Computed values

At the HSE06 level, neutral nitrogen at an interstitial site (N(i)) in tetragonal Ta2Ge [I4/mcm] (tantalum-rich, 24 atoms/cell) (remark: doubtful: it includes the strain energy of another functional's geometry) shows a defect formation enthalpy ΔH_f of -0.23 eV.
At the SG4 level, a neutral zinc-site vacancy (V(Zn)) (site 3 of 3) in tetragonal La2CuZn4Al3 [P-4m2] (30-atom host supercell, chemical potentials taken from the elemental phases) (remark: doubtful: it includes the strain energy of another functional's geometry) shows a defect formation enthalpy ΔH_f of 1.37 eV.